First-principles data

| crystal | symmetry | system | method | result |
|---|---|---|---|---|
| Mg5Au3In | P63/mcm | - | DFT-r2SCAN | Re εr at 633 nm wavelength -25; optical dielectric constant (imaginary part, 633 nm) 15 |
| monoclinic TaNbW | C2/m | - | DFT-r2SCAN | 5d orbital population per Ta atom (occupied states) 4.0; tantalum 5d band centre (filled states only, Fermi level at zero) -1.96 eV; 4d orbital population per Nb atom (occupied states) 4.3; niobium 4d band centre (filled states only, Fermi level at zero) -1.89 eV; 5d orbital population per W atom (occupied states) 5.0; tungsten 5d band centre (filled states only, Fermi level at zero) -2.00 eV |
| hexagonal Sc3Pt3Zn2 | P63/mcm | - | DFT-r2SCAN | principal component of the electric field gradient at the scandium site 2.92 ×10²¹ V/m²; EFG asymmetry parameter η at the Sc site 0.43; abs(CQ) for Sc 15.5 MHz; max. NQR freq. (Sc) 3.26 MHz; principal component of the electric field gradient at the zinc site 0.00 ×10²¹ V/m² |
| monoclinic BaHfSi2O7 | C2 | - | DFT-r2SCAN | average volume per atom 13.3 Å3/atom |
| CuAgZnGa | P4mm | - | DFT-r2SCAN | imaginary part of the interband dielectric function at 3 eV 6.2; imaginary part of the interband dielectric function at 5 eV 5.4 |
| tetragonal Bi2ZnTiO6 | P4mm | - | r2SCAN+rVV10 shifted to the HSE06 gap | computed absorption onset relative to the band gap 1.47 eV; photon energy at which the direct absorption coefficient reaches 10 μm⁻¹ 4.38 eV; direct-transition absorption coefficient α(589 nm) 0.00 per μm; limiting efficiency of a 0.5-micrometre-thick solar cell based on the direct absorption spectrum 0.5 % |
| cubic V6CoAu | Pm-3 | - | DFT-r2SCAN | E_form -0.09 eV atom⁻¹ |
| rhombohedral Y2Ru3Pd | R-3m | 99Ru Mössbauer spectroscopy | DFT-r2SCAN | δIS (Ru, rel. to Ru metal) 0.13 mm/s; Ru Mössbauer quadrupole coupling constant e²qQ 0.30 mm/s; principal component of the electric field gradient at the ruthenium site 3.93 ×10²¹ V/m²; EFG asymmetry parameter η at the Ru site 0.37 |